Simulation summary

DFT-r2SCAN run on TiMoNiGa5 (Pmm2) finished: heat of formation = -0.28 eV per atom
PET-MAD-S 1.6 (machine-learned potential) run on SrPbH6 (R-3) finished: heat of formation = 0.21 eV per atom
MACE-MPA-0 (machine-learned potential) run on SrAg3 (Pmmn) finished: heat of formation = -0.21 eV per atom
DFT-PBEsol run on Ge5Sn (Cmmm) finished: heat of formation = 0.24 eV per atom
DFT-PBEsol run on Mo8Ni (I4/mmm) finished: heat of formation = 0.11 eV per atom
mBEEF run on YScFe2CGe2 (Cm) (remark: doubtful: it includes the strain energy of another functional's geometry) finished: heat of formation = -0.55 eV per atom
DFT-PBEsol run on KLaNb2O6 (I-42m) finished: heat of formation = -2.86 eV per atom
r²SCAN+rVV10 run on Li4CoN2 (Immm) finished: heat of formation = -0.40 eV per atom